Calculated properties

HSE06 with spin–orbit coupling predicts that p-type carriers in Ag₂CdSiTe₃Se (Cm, monoclinic) has a highest power factor over relaxation time (300 K) of 12 ×10¹⁰ W/(m K² s), a highest power factor over relaxation time (600 K) of 32 ×10¹⁰ W/(m K² s) and a highest power factor over relaxation time (900 K) of 49 ×10¹⁰ W/(m K² s).
DFT-HSE06 predicts that antifluorite Mg₂Ge has an electronic permittivity of 13.4, a refractive index of 3.66, a birefringence of 0.000, a reflectance below the gap of 0.326 and an electronic polarisability of 12.4 Å³ per formula unit. When it is measured, the electronic permittivity is 13.9 and the refractive index is 3.9 (at 550 nm, approximate value).
r²SCAN+rVV10 predicts that La₃MnGaSe₇ (P6₃, hexagonal) (evaluated at temperature T = 600 K) has a cubic forces at classical thermal displacements percent of harmonic of 27, a four phonon percent of heat carrying phonons scattering of 11 and a tunnelling percent of conductivity of 34.
HSE06 with spin–orbit coupling gives electrons in the conduction band of ordered InAs₀.₂₅P₀.₇₅ (Amm2, orthorhombic) a Seebeck coefficient at 300 K (doping 1e+18 per cm³) of -170 μV/K and a Seebeck coefficient at 300 K (doping 1e+19 per cm³) of -52 μV/K.
DFT-r2SCAN predicts that Ba₂Si (Fm-3m, cubic) (evaluated at temperature T = 300 K) has a cubic forces at classical thermal displacements percent of harmonic of 25, a four phonon percent of heat carrying phonons scattering of 14 and a tunnelling percent of conductivity of 3.
r²SCAN+U gives Ag₂FeAlO₄ (P-3m1, trigonal) a rms displacement at 298 K (Ag, c) of 0.066 Å, a rms displacement at 298 K (Ag, perpendicular to c) of 0.093 Å, a rms displacement at 298 K (Fe, c) of 0.081 Å, a rms displacement at 298 K (Fe, perpendicular to c) of 0.065 Å, a rms displacement at 298 K (Al, c) of 0.069 Å and a rms displacement at 298 K (Al, perpendicular to c) of 0.063 Å.
HSE06 with spin–orbit coupling predicts that electrons in the conduction band of CsCdAuS₂ (Cmme, orthorhombic) has a highest power factor over relaxation time (300 K) of 7.1 ×10¹⁰ W/(m K² s), a highest power factor over relaxation time (600 K) of 20 ×10¹⁰ W/(m K² s) and a highest power factor over relaxation time (900 K) of 35 ×10¹⁰ W/(m K² s).
r²SCAN+rVV10 gives ZnAl2TeSe3 (P1) an isochoric specific heat at 298 K of 0.331 J/(g K).
r²SCAN+U and HSE06 predicts that Ca₂MnTaO₆ (P2₁/m, monoclinic) has an electronic permittivity of 4.52, an ionic permittivity of 21.3, a refractive index of 2.13, a birefringence of 0.159, a reflectance below the gap of 0.130 and an electronic polarisability of 15.2 Å³ per formula unit.
r²SCAN+U predicts that Mn₃V₂O₈ (Cmce, orthorhombic) (evaluated at temperature T = 300 K) has a frequency below which heat is carried (50%) of 62 cm-1 and a frequency below which heat is carried (90%) of 150 cm-1.
HSE06 with spin–orbit coupling gives p-type carriers in BiInF₆ (R-3, rhombohedral) a Seebeck coefficient at 300 K (doping 1e+18 per cm³) of 687 μV/K, a Seebeck coefficient at 300 K (doping 1e+19 per cm³) of 488 μV/K, a Seebeck coefficient at 300 K (doping 1e+20 per cm³) of 294 μV/K and a Seebeck coefficient at 300 K (doping 1e+21 per cm³) of 118 μV/K.
DFT-r2SCAN predicts that Tl2MoO4 (C2) has an electronic permittivity of 4.26, an ionic permittivity of 15.7, a refractive index of 2.06, a birefringence of 0.063, a reflectance below the gap of 0.120 and an electronic polarisability of 17.0 Å³ per formula unit.
r²SCAN with spin–orbit coupling predicts that electrons in Ag2CdSiTe2Se2 (C2) (remark: The undoped crystal's own electrons and holes change the coefficient by 10 μV/K or more up to 10¹⁸ per cm³ at 900 K, and the second set's often at heavier doping and lower temperature too. Those values hang on the gap, and on giving electrons and holes the same relaxation time. r2SCAN usually makes a gap too narrow. HSE06 gives these bands a gap of 1.18 eV) has a Seebeck coefficient at 600 K (doping 1e+18 per cm³) of -317 μV/K, a Seebeck coefficient at 600 K (doping 1e+19 per cm³) of -144 μV/K and a Seebeck coefficient at 600 K (doping 1e+20 per cm³) of -68 μV/K.
r²SCAN+rVV10 predicts that Zn₂Sn₂Sb₃P (C2, monoclinic) (evaluated at temperature T = 300 K) has a lattice thermal conductivity within one 100 nm grain (a) of 4.1 W/(m K), a lattice thermal conductivity within one 100 nm grain (b) of 4.8 W/(m K) and a lattice thermal conductivity within one 100 nm grain (c) of 4.7 W/(m K).
r²SCAN+rVV10 gives SrSnSe₂ (Cm, monoclinic) an energy above hull of 18 meV/atom, a cohesive energy of 4.12 eV/atom, a density of 5.14 g/cm³ and a formation energy with spin-orbit coupling of -1.409 eV/atom.
r²SCAN and HSE06 predicts that wesselsite (SrCuSi₄O₁₀) has a highest polar longitudinal frequency of 1294 cm-1.